First-principles data

## Ta<sub>3</sub>W<sub>2</sub>Os (Cmmm)
r²SCAN results
formation energy: -0.3 eV/atom

## Ba<sub>3</sub>Sn<sub>2</sub> (P4/mbm)
r2SCAN+rVV10 results
formation energy: -0.7 eV/atom

## wolframite-type ScNbO<sub>4</sub> (P2/c)
r²SCAN results
lattice thermal conductivity along a at 300 K by the Boltzmann equation in r2SCAN: 8.79 W/(m K)
lattice thermal conductivity along b at 300 K by the Boltzmann equation in r2SCAN: 5.69 W/(m K)
lattice thermal conductivity along c at 300 K by the Boltzmann equation in r2SCAN: 10.44 W/(m K)
free path beyond which half of the heat is carried at 300 K by the Boltzmann equation in r2SCAN: 22.7 nm
mean lattice thermal conductivity with one isotope of each element at 300 K by the Boltzmann equation in r2SCAN: 8.31 W/(m K)
share of the heat-carrying phonons' scattering that is by four-phonon collisions at 300 K by the Boltzmann equation in r2SCAN: 4.0 %

## In<sub>2</sub>TeSe (R3m)
HSEsol, of the electrons alone, at long wavelengths results
birefringence: 0.136
refractive index: 2.770

## Sn3GeO5 (P21)
HSE06 results
calculated band gap: 2.3 eV

## In<sub>2</sub>TeS<sub>2</sub> (I4<sub>1</sub>md)
strained cells' stresses (r2SCAN+rVV10) results
longitudinal modulus, as AMSET was given it: 38 GPa

## Mg<sub>2</sub>HgTe<sub>3</sub> (Cc)
a fit to the RPA's screening (on r2SCAN's bands) results
inverse range of the screening: 1.09 Å⁻¹

## Hf<sub>4</sub>MoN<sub>4</sub> (I4/m)
r²SCAN results
net magnetic moment: 0.0 μB/atom

## MnP-type PdGe (Pnma)
PBEsol results
density: 9.40 g/cm³
energy above competing phases: -66 meV/atom
states at Fermi level: 0.26 per eV per atom

## Cu<sub>2</sub>GaAlSe<sub>2</sub>S<sub>2</sub> (C2)
r²SCAN results
lattice thermal conductivity in its best direction at 300 K by the Boltzmann equation in r2SCAN: 6.88 W/(m K)

## W<sub>2</sub>Sb<sub>2</sub>O<sub>9</sub> (Pbcn)
r2SCANh results
electronic permittivity: 5.05
lowest optical vibration at Γ: -30 cm⁻¹
highest vibration at Γ, with the longitudinal shift: 1050 cm⁻¹

## Ga2TeSe2 (I41md)
r²SCAN results
formation energy: -0.6 eV/atom